(11-20) GaAl3As3Sb surface [P3m1], 4.1 Å thick
functional: MACE-MPA-0 (machine-learned potential)
surface energy: 0.50 J/m²

Y2BiO2 [I4/mmm], erbium substitutional on yttrium (Er_{Y}), 1 out of 10
functional: DFT (r2SCAN)
remark: doubtful: it includes the strain energy of another functional's geometry
substitution energy: 0.38 eV

Ti8CN4 [R-3m], neutral vacancy on the nitrogen sublattice (V_{N}) (site 1 of 2), 26 atoms per supercell
functional: PBEsol+DMFT
largest lasting moment of a d shell in the paramagnet: 0.142 μB
largest instantaneous moment of a d shell: 1.560 μB

Au3Ag2In3 [C2/m], tin substitutional on indium (Sn_{In}) (next to 4 Ag and 6 Au), 1 out of 9
functional: DFT-PBEsol
density of states within about 0.4 eV of the Fermi level: 0.292 states/eV per atom